DFT results

Al2O3, recoiling O atom, corundum structure, bonded to 4 Al, 190-atom cell at 0 K, kicked about 3° off [0001], 49° from pointing at a bonded neighbour, on a line that passes 0.3 Å from the O atom 4.3 Å ahead, one trajectory after a recoil of 35.7 eV by PBEsol on r2SCAN geometries (remark: not checked against measurements) => stored defect energy after relaxation 10.61 eV